Computed values

[optB88-vdW//rev-vdW-DF2] HCOOH* on Ru(0001) at an EtCp precoverage of 1.3 nm⁻², supercell area of 1.59 nm² (remark: the same calculation in rev-vdW-DF2 missed its lab check on clean surfaces): adsorption energy ΔE_ads (exothermic negative) = -0.80 eV
[r2SCAN+rVV10] CF₂ on Si(100)-(2×1) where every dimer carries one NH₂ on one atom and one H on the other, the NH₂ always on the same side of the row, molecular adsorption, coverage 0.85 nm⁻² (remark: not checked against measurements; at best metastable, as a reacted form is lower in r2SCAN+rVV10): adsorbate binding energy E_b (more negative = stronger binding) = -0.78 eV
[RPA+rSE@PBEsol//r2SCAN+rVV10] NH3 adsorbed on fluorinated wurtzite ZnO(10-10), with 11.9 F per nm², coverage 0.75 per nm², intact (remark: not checked against measurements; the surface is metastable, as it has a lower form; a bond of the surface opens): adsorbate binding energy E_b (more negative = stronger binding) = -1.24 eV
[RPBE-D3//r2SCAN+rVV10] trimethyl(pyrrolidino)silane adsorbed on bare α-MoO3(010), molecular adsorption, coverage 0.77 nm⁻² (remark: not checked against measurements; the gap nearly closes, so it's sensitive to the cell and method; at best metastable, as a reacted form is lower in r2SCAN+rVV10): adsorbate binding energy E_b (more negative = stronger binding) = -0.87 eV
[rev-vdW-DF2] TiI₄/TiSi₂(021) adsorption system (C49 phase, Si outermost layer, axes ordered a < c < b) (remark: this method missed its lab check; the surface itself rearranges): adsorption energy ΔE_ads (exothermic negative) = -2.01 eV, ΔE_f (vs. Ti(s), HI(g), H₂(g)) = -6.50 eV
[r2SCAN+rVV10] acetone adsorbed on a free monolayer of MoS2, molecular adsorption, coverage 0.72 nm⁻² (remark: not checked against measurements): adsorbate binding energy E_b (more negative = stronger binding) = -0.35 eV
[HSE06-D3//r2SCAN+rVV10] GaEt3 adsorbed on hydroxylated monoclinic HfO2(-111), with 2.3 terminal OH, 2.3 bridging OH and 2.3 H2O per nm², molecular adsorption, coverage 0.76 nm⁻² (remark: not checked against measurements; a bond of the surface opens): adsorbate binding energy E_b (more negative = stronger binding) = -1.35 eV
[CCSD(T)-corrected RPA+rSE//r2SCAN+rVV10] EtOH adsorbed on bare α-quartz SiO2(0001), closed by siloxane bridges, molecular adsorption, coverage 0.70 nm⁻² (remark: not checked against measurements): adsorbate binding energy E_b (more negative = stronger binding) = -0.25 eV
[optB88-vdW//rev-vdW-DF2] CH3F adsorbed on Al-terminated Al3Ta(110) (remark: the same calculation in rev-vdW-DF2 missed its lab check): adsorption energy ΔE_ads (exothermic negative) = -0.31 eV, formation energy referenced to gas-phase CH₄, HF and H₂ = 0.76 eV
[r2SCAN+rVV10] atomic O adsorbed on fluorinated rutile GeO2(110), with 5.6 terminal F and 5.6 bridging F per nm², areal density of adsorbates: 0.93 nm⁻² (remark: not checked against measurements; depends on the slab's thickness): adsorbate binding energy E_b (more negative = stronger binding) = -0.49 eV, E_ad referenced to 0.5 O₂ = 2.35 eV
[RPBE-D3//r2SCAN+rVV10] SeEt2 adsorbed on hydroxylated α-Al2O3(0001), with 15.3 bridging OH per nm², coverage 0.73 per nm², intact (remark: not checked against measurements): adsorbate binding energy E_b (more negative = stronger binding) = -0.75 eV
[r2SCAN+rVV10] enol-Hacac adsorbed on clean MgO(100), molecular adsorption, coverage 0.71 nm⁻² (remark: at best metastable, as a reacted form is lower in r2SCAN+rVV10): adsorbate binding energy E_b (more negative = stronger binding) = -0.96 eV